First-principles data

r²SCAN+rVV10 run on one Pt atom on free-standing monolayer h-BN with a four-atom hole (one N and its three neighbours) whose 6 rim atoms each carry one H (remark: this method missed its lab check) finished: binding energy at the most stable site, relative to the free atom (positive = bound) = 1.92 eV, energy of the transition state for crossing the sheet, with the free atom as zero = -0.82 eV, adsorption energy at the most stable site relative to bulk Pt, negative if more stable than the bulk = 4.19 eV, energy relative to bulk Pt at the transition state for passing through = 5.29 eV, relative energy of the deepest site (zero: adatom on pristine sheet) = -0.22 eV, energy at the through-sheet saddle point with respect to an adatom on the defect-free sheet = 0.88 eV
optB88-vdW//rev-vdW-DF2 run on surface reaction CH₃C(CH₃)NH_ads → CH₃C(CH₃)N_ads + H_ads on single-crystal Mo(110) (remark: not checked against measurements) finished: reaction energy E_rxn, non-interacting separate adsorbates = -1.06 eV
B2GP-PLYP-D3(BJ)//ωB97X-D3(BJ) run on the gas-phase ion-pair formation e⁻ + WF5(OtBu) → WF5⁻ + OtBu⁺ (rearranged) + e⁻ (remark: not checked against measurements) finished: 0 K thermochemical threshold energy = 7.91 eV
rev-vdW-DF2//r²SCAN+rVV10 run on α-cristobalite SiO₂(101) surface with a coverage of 4.9 F/nm², etch step (*O)3SiF + HCl(g) → (*O)2SiClF + *OH (HCl breaking the Si-O back bond), 1.63 nm² supercell (remark: r2SCAN+rVV10 missed its lab check on barriers) finished: reaction barrier measured from the adsorbed initial state = 1.37 eV, barrier height relative to the separated reactants = 1.19 eV, backward activation energy E_a,b = 0.38 eV, overall energy barrier (largest rise from any state to a later one) = 1.37 eV
vdW-DF2 run on SiF₄ adsorbed on the bare (111) facet of Pt, molecular adsorption, coverage 0.94 nm⁻² (remark: the same calculation in r2SCAN+rVV10 missed its lab check) finished: energy of adsorption, negative when adsorption is favorable = -0.24 eV
ωB97M-V//ωB97X-D3(BJ) run on SiCl⁻ + SiCl₃ dissociation channel of gas-phase Si(SiCl₃)Cl⁻ (remark: not checked against measurements) finished: energy of dissociation at 0 K = 3.74 eV
PBEsol ΔSCF on r²SCAN+rVV10 geometries run on (2×2)-O/Ru(0001) (0.25 ML, hcp hollow), C atom (in C4H10Ga; bonded to 2 H, C and Ga; one of 2 alike) of reacted GaEt3 (split into C4H10Ga (on Ru) and C2H5 (on Ru)), adsorbed at a surface density of 0.99 × 10¹⁴ per cm² (remark: not checked against measurements; other products may be lower) finished: core-level C 1s binding-energy shift (relative to C bonded to 2 H, C and Ga in gaseous GaEt3, after adding the adsorbate-free surface's work function) = -0.91 eV
rev-vdW-DF2 run on Al(N(CH₃)₂)2F → Al(N(CH₃)₂)F + N(CH₃)₂ (all species adsorbed, RuAl(100), Al termination) (remark: this method puts whole depositions too far uphill) finished: reaction energy E_rxn, non-interacting separate adsorbates = 1.06 eV
rev-vdW-DF2 run on solid C3H9B3Cl3N3 (SMILES CN1B(Cl)N(C)B(Cl)N(C)B1Cl), molecular crystal, sp. gr. P1̄, Z(primitive) = 4 (remark: this method missed its lab check on differences between like compounds; melting and decomposition are ignored; this functional's sublimation energies depend on the pseudopotentials) finished: log10 of the vapor pressure in Pa at 25 °C = -1.4, log10 of the vapor pressure in Pa at 50 °C = -0.1, log10 of the vapor pressure in Pa at 100 °C = 2.0, log10 of the vapor pressure in Pa at 150 °C = 3.6, subl. temp. (VP = 1 mmHg) = 377 K
TASK on r²SCAN geometries run on P42/mnm phase of SnO₂ containing 1.7×10²¹ silicon atoms per cm³ in place of 6.25% of its tin atoms, neutral dopants in a periodic supercell, undoped r2SCAN lattice parameters, without SOC (remark: not checked against measurements) finished: dopant-induced VB edge shift (host-core reference) = 0.212 eV, spectral weight retained by the valence band edge = 86 %, atom-projected weight of Si at the valence band edge E_V = 0.0 %, E_C(doped) − E_C(undoped) with the host cores aligned = -0.063 eV, band-unfolding weight of the CBM state = 99 %, projection of the CBM state onto Si = 1.9 %
r²SCAN+rVV10 run on tetragonal ZrO₂ (P42/nmc) whose cation sites are 3.12% Al and 3.12% Gd and whose O sites are 1.56% vacant for charge compensation, 0 GPa, Zr₃₀AlGdO₆₃ quasirandom supercell, single configuration (remark: not checked against measurements) finished: polycrystalline bulk modulus in the Hill approximation = 187 GPa, arithmetic mean of the Voigt and Reuss shear moduli = 66 GPa
DD-RSH-CAM run on 2H-MoSe₂ (P6₃/mmc), arsenic interstitial (Asᵢ) (remark: a lower state may be missing; may be too deep; a charge may not be stable; a less sure level; this method missed its lab check) finished: (0/+2) thermodynamic transition level above the valence band edge = 0.25 eV, (0/+2) thermodynamic transition level below the conduction band edge = 1.14 eV